Simulation summary

* monoclinic TiWSiGe3 (C2): hybrid DFT (HSE06) density of states within about 0.2 eV of the Fermi level 0.240 states/eV per atom
* tetragonal Al5Y4La (P4/mmm), (101) slab, film thickness 10.6 Å: HSE03+SOC density of states within about 0.2 eV of the Fermi level 0.569 states/eV per atom
* tetragonal Si2C (I-4m2), (100) slab, film thickness 4.9 Å: DFT-LDA density of states within about 0.2 eV of the Fermi level 0.346 states/eV per atom
* orthorhombic GaRh3 (Pmmn), (100) slab, film thickness 6.6 Å: rev-vdW-DF2 density of states within about 0.2 eV of the Fermi level 1.220 states/eV per atom
* GaAu4Hf, film with its surfaces parallel to the (100) planes, t_film ≈ 7 Å, surface ∥ parent {110}_tet, Ag replacing the outermost Au: BEEF-vdW density of states within about 0.2 eV of the Fermi level 0.545 states/eV per atom
* Zn4Ni2Y, film with its surfaces parallel to the (100) planes, slab thickness of about 10 Å, surface indexed in the ordered cell: DFT-LDA density of states within about 0.2 eV of the Fermi level 0.569 states/eV per atom
* monoclinic Sn6AuNi (C2/m), (110) slab, film thickness 9.9 Å: DFT-LDA density of states within about 0.2 eV of the Fermi level 0.508 states/eV per atom
* Hf3TiP4 (P3m1): r2SCAN-L density of states within about 0.2 eV of the Fermi level 0.313 states/eV per atom
* tetragonal ZnCoY2 (P4/mmm): DFT (PBEsol) density of states within about 0.2 eV of the Fermi level 0.694 states/eV per atom, mean Fermi velocity 4.215 10⁵ m/s, spin polarisation near the Fermi level 1.55 %, shear modulus (Hill average) 36.90 GPa, Young's modulus (Hill average) 95.43 GPa, elastic constant C11 137.5 GPa
* hexagonal InAuSc (P6_3/mmc), (10-10) slab, film thickness 12.4 Å: HISS density of states within about 0.2 eV of the Fermi level 0.465 states/eV per atom
* Sc2IrCoGa4 (Amm2): hybrid DFT (HSE06) density of states within about 0.2 eV of the Fermi level 0.499 states/eV per atom
* Rh4Ni (Immm): DFT (r2SCAN) density of states within about 0.2 eV of the Fermi level 1.465 states/eV per atom
* cubic TlSm (Pm-3m), (110) slab, film thickness 11.0 Å: DFT (PBEsol) density of states within about 0.2 eV of the Fermi level 5.431 states/eV per atom, spin polarisation near the Fermi level 87.50 %, largest spin moment on one atom 5.829 μB
* FeRhPd (P4/nmm), (100) surface, 6.7 Å film: TM density of states within about 0.2 eV of the Fermi level 1.047 states/eV per atom, spin polarisation near the Fermi level -17.08 %, largest spin moment on one atom 3.129 μB
* tetragonal NiRu4Zr5 (P4/mmm), (110) slab, film thickness 9.1 Å: hybrid DFT (HSE06) density of states within about 0.2 eV of the Fermi level 0.572 states/eV per atom
* trigonal NbHfVC3 (P3m1), (11-20) slab, film thickness 7.8 Å: HSE12s density of states within about 0.2 eV of the Fermi level 0.248 states/eV per atom
* V2O3 (R-3), (11-20) surface, 4.8 Å film: DFT (PBEsol) density of states within about 0.2 eV of the Fermi level 0.472 states/eV per atom, largest spin moment on one atom 1.325 μB
* Hf2Au3 (P4/nmm), (100) surface, 7.0 Å film: DFT (r2SCAN) density of states within about 0.2 eV of the Fermi level 0.547 states/eV per atom
* orthorhombic Pt2Ti (Immm), (010) slab, film thickness 7.5 Å: hybrid DFT (HSE06) density of states within about 0.2 eV of the Fermi level 0.675 states/eV per atom
* tetragonal Zn2PdZr2 (P4/mbm), (100) slab, film thickness 10.0 Å: DFT (r2SCAN) density of states within about 0.2 eV of the Fermi level 0.754 states/eV per atom
* Hf2O, film with its surfaces parallel to the (001) planes, thickness ≈ 8 Å, Ti substituted for the outermost Hf: DFT (PBEsol) density of states within about 0.2 eV of the Fermi level 0.932 states/eV per atom
* trigonal AlNi4Hf2Mg (P-3m1): rMS-RPBEl density of states within about 0.2 eV of the Fermi level 0.618 states/eV per atom
* orthorhombic Hg2Ba (Imma), (110) slab, film thickness 8.6 Å: DFT (PBEsol) density of states within about 0.2 eV of the Fermi level 0.877 states/eV per atom
* trigonal Zn3Au2 (P-3m1): GAM density of states within about 0.2 eV of the Fermi level 0.316 states/eV per atom